| compound | space group | case | method | result |
|---|---|---|---|---|
| MoCo2Ni | I4/mmm, No. 139 | neutral missing molybdenum atom (VMo), 32-atom cell | r2SCAN | DOS within ~0.4 eV of EF 0.941 states/eV per atom; spin polarization near the Fermi level -32.78 %; net magnetic moment of the simulation cell (spin only) 16.18 μ_B; largest single-site spin moment (m_max) 1.559 μ_B |
| Sc8Bi3AsTe4 | R-3m, No. 166 | iodine replacing tellurium (ITe) (site 1 of 2), 1 in 8 | PBEsol | DOS within ~0.4 eV of EF 0.524 states/eV per atom |
| Mg2TaAlB8 | P6/mmm | neutral Mg-on-Al antisite, 48-atom cell | PBEsol | DOS within ~0.4 eV of EF 0.171 states/eV per atom |
| Mg3TiRh4 | P4/mmm | - | HISS | DOS within ~0.4 eV of EF 0.298 states/eV per atom |